Calculated properties

DD-PBE0 on HSE06 geometries predicts that substitutional Al on the Hf site complexed with substitutional W on the Hf site (Al(Hf)–W(Hf)) in ordered Hf₀.₅Zr₀.₅O₂ [#7] (polar orthorhombic phase, Hf and Zr in alternate (001) planes, charge -2, spin 3/2, about C1 symmetry, nucleus: Zr with 7 O at 2.04 to 2.24 Å, 3.39 Å from the atom with the most spin) (remark: hardly checked against measurements for such a metal; the isotropic part is numerically unsure by about 3 MHz; the isotropic part lacks core polarization) has an a_iso(⁹¹Zr) of -6.28 MHz. HSE predicts that Ge on Zr's site next to a vacancy of O in monoclinic ZrO2 [P21/c] (charge -1, spin 1/2, on the O site with 3 Zr at a mean 2.09 Å, about C1 symmetry, nucleus: Zr with 6 O at 2.04 to 2.28 Å, 2.89 Å from the atom with the most spin) (remark: the isotropic part is numerically unsure by about 3 MHz; the isotropic part lacks core polarization) has an a_iso(⁹¹Zr) of -22.9 MHz. HSE gives substitutional C on the O site complexed with substitutional Zr on the Hf site (C(O)–Zr(Hf)) in monoclinic hafnium oxide [#14] (charge +1, spin 1/2, on the O site with 3 Hf at a mean 2.08 Å, about C1 symmetry, nucleus: Zr with 6 O at 2.08 to 2.22 Å and 1 C at 2.14 Å, part of the defect, 2.14 Å from the atom with the most spin) (remark: the isotropic part is numerically unsure by about 3 MHz; the isotropic part lacks core polarization) an a_iso(⁹¹Zr) of -4.01 MHz. HSE gives substitutional F on the O site complexed with substitutional La on the Zr site (F(O)–La(Zr)) in zircon (ZrSiO₄) (charge +1, spin 1/2, about C1 symmetry, nucleus: Zr with 8 O at 2.05 to 2.31 Å, 2.11 Å from the atom with the most spin) (remark: the defect's images may have set the spin's place; the isotropic part is numerically unsure by about 3 MHz; the isotropic part lacks core polarization) an a_iso(⁹¹Zr) of 10.7 MHz.